First-principles data

Ca3RhGa2 [Pnma] was studied in DFT-r2SCAN, where its nearest neighbours (Rh–Ga) equals 2.46 Å and its nearest neighbours (Ca–Rh) equals 2.99 Å.